Computed values

rhombohedral ordered Cd$_{0.5}$Zn$_{0.5}$O in R3m, rhombohedral, Cl-for-O substitution (next to 3 Cd and 1 Zn), 1/16 substitution by DFT-r2SCAN => a-axis length 3.378 Å, unit cell dimension c 34.70 Å, average bond length at the dopant site (4 nearest neighbors) 2.473 Å, volume change per atom 2.858 %